DFT results

At the r2SCAN+rVV10//rev-vdW-DF2 level, scission of surface-bound Si(CH₃)₃(OH) into surface-bound Si(CH₃)₂(OH) and CH₃ on W(110) (remark: the same calculation in rev-vdW-DF2 missed its lab check) shows a forward activation barrier from the adsorbed reactant of 0.79 eV and a transition-state energy referenced to the vapor-phase reactant of -0.45 eV.